First-principles data

Formula, Case, Theory, Remark, Stable charge across the gap of monolayer WSe2 [e]
fluorine at the site of an oxygen dangling bond backed by one Al near the a-Al2O3/ML WSe2 interface, "within non-crystalline Al2O3, 1.2 Å from interface no. 2", HSE06+D3(BJ), one site in one model; shallow levels aren't counted; includes a wider rearrangement of the stack, 0.00